formula	space group	method	remark	result
RbPbCl3	P63	r2SCAN+rVV10	-	total magnetic moment per atom 0.00 μB/atom
niobium osmium boride NbOs<sub>3</sub>B<sub>2</sub>	P6/mmm	DFT-r2SCAN	-	crystal density 15.18 g/cm³; energy above the lowest-energy combination of other phases 222 meV/atom; E<sub>coh</sub> per atom 7.36 eV atom⁻¹; density of states at the Fermi energy 0.55 per eV per atom
potassium lanthanum ruthenium chloride KLa<sub>2</sub>Ru<sub>2</sub>Cl<sub>2</sub>	Amm2	r2SCAN+rVV10	-	crystal density 5.19 g/cm³; energy above the lowest-energy combination of other phases 37 meV/atom; E<sub>coh</sub> per atom 4.92 eV atom⁻¹; density of states at the Fermi energy 0.48 per eV per atom
PbV<sub>3</sub>O<sub>6</sub>(PO<sub>4</sub>)	P1	r2SCAN+U	the magnetic order is undecided	total magnetic moment per atom 0.13 μB/atom